DFT results

r²SCAN gives substitutional N at the O site in amorphous InGaZnO4 (charge +1, as N bonded to an O, with O bonded to Ga at 1.85 Å, Zn at 2.26 Å, and N bonded to In at 2.16 Å, Zn at 2.20 Å, In at 2.27 Å) (remark: a learned potential made the glass) a length of the O–N bond of 1.501 Å, a highest local vibrational mode frequency of the defect (harmonic, frozen host) of 804 cm-1, a Bader effective charge of that O of -0.89 e and a Bader effective charge of that N of -0.81 e.